Formula; Theory; Remark; Result
the gas-phase silylation SiF4 + SiH4 → SiH3SiF3 + HF; PW6B95-D3(BJ)//ωB97X-D3(BJ); not checked against measurements; enthalpy of activation at 298 K (singlet pathway, from separated reactants) 282.4 kJ mol⁻¹
gas-phase reaction GeH3(OEt) → GeH3(OH) + C2H4; r2SCAN-D4//PBE0-D3(BJ); not checked against measurements; one-step activation enthalpy at 298 K 243.8 kJ mol⁻¹